Task: estimate the PBEsol+DMFT result for B substituting for C (site 1 of 2) in V8Ga2C3N3 in P-3m1 (16.7% B).
Answer: largest lasting moment of a d shell in the paramagnet 0.416 μB and largest instantaneous moment of a d shell 1.836 μB

Q: What does PBEsol+DMFT give for BaMn2Ge2 in I4/mmm, tetragonal?
A: The largest lasting moment of a d shell in the paramagnet is 2.480 μB and the largest instantaneous moment of a d shell is 2.958 μB.

Q: What does PBEsol+DMFT give for Ti9GeTe17 in R3m, rhombohedral?
A: The largest lasting moment of a d shell in the paramagnet is 0.099 μB and the largest instantaneous moment of a d shell is 1.556 μB.

Q: What does PBEsol+DMFT give for the neutral V_Cr defect (next to 4 C and 2 N) in CrTiCN in P-1, triclinic (cell size N_atoms = 32)?
A: The largest lasting moment of a d shell in the paramagnet is 2.093 μB and the largest instantaneous moment of a d shell is 2.604 μB.

Q: What does PBEsol+DMFT give for Mn2Ga2Si(0001) in P-3m1, trigonal (film 10.0 angstroms in thickness)?
A: The largest lasting moment of a d shell in the paramagnet is 2.969 μB and the largest instantaneous moment of a d shell is 3.243 μB.

Task: estimate the PBEsol+DMFT result for the neutral Fe_Ti defect in TiFe4In in F-43m, cubic (cell size N_atoms = 24).
Answer: largest lasting moment of a d shell in the paramagnet 2.535 μB and largest instantaneous moment of a d shell 2.765 μB

Task: estimate the PBEsol+DMFT result for the neutral V_Pd defect in Ti6PdBi in Pm-3, cubic (cell size N_atoms = 32).
Answer: largest lasting moment of a d shell in the paramagnet 0.248 μB and largest instantaneous moment of a d shell 1.704 μB

Q: What does PBEsol+DMFT give for the neutral V_Sn defect in Co3BSn in Pm-3m, cubic (cell size N_atoms = 35)?
A: The largest lasting moment of a d shell in the paramagnet is 0.354 μB and the largest instantaneous moment of a d shell is 1.433 μB.